The (103) surface of Fe3Rh (I4/mmm) was studied in DFT-r2SCAN, where its surface energy equals 2.53 J/m².
MoTcSi (No. 189) was studied in DFT-r2SCAN, where its formation energy equals -0.32 eV per atom.
Within DFT-r2SCAN, Ca3GaO (Pm-3m) is found to have a density of 3.15 g/cm³, a cohesive energy of 3.90 eV/atom and a states at Fermi level of 0.311 per eV per atom.
ThPt15In2Sn2 (No. 123) was studied in DFT-r2SCAN, where its magnetic moment equals 0.00 μB per atom.
LaCeCuO4 (No. 156) was studied in r²SCAN+U, where its shear modulus equals 31 GPa and its Young's modulus equals 87 GPa.
Within DFT-r2SCAN, W2ReC3 (No. 155) is found to have a formation energy of -0.10 eV per atom.
Ba2Sr3P3H (P63cm) was studied in DFT-r2SCAN, where its formation energy equals -1.16 eV per atom.
gamma-Bi2MoO6 was studied in DFT-PBEsol, where its formation energy equals -1.68 eV per atom.
Within strained cells' stresses (r²SCAN+rVV10), AgTe7 (No. 5) (temperature: 600, bands: hse06, carriers: electrons, doping: 19) is found to have a longitudinal modulus, as AMSET was given it of 45 GPa.
Within DFT-HSE06, Bi2O3 (Pccn) is found to have a computed least direct gap of 3.19 eV, a density of 8.06 g/cm³ and an energy above competing phases of -47 meV/atom. Experiment gives Bi2O3 (bismite, P21/c) a density of 9 g/cm³. Experiment gives Bi2O3 (β, tetragonal, P-421c) a band gap of 2.58 eV.
Within DFT-r2SCAN, PtTiO4 (No. 109) (temperature: 300) is found to have a lattice thermal conductivity along c at 300 K by the Boltzmann equation in r2SCAN of 16.50 W/(m K).
Within anisotropic Eliashberg theory in r²SCAN, ScHf3C4 (Pm-3m) is found to have a superconducting temperature by anisotropic Eliashberg theory in r2SCAN of 0.0 K.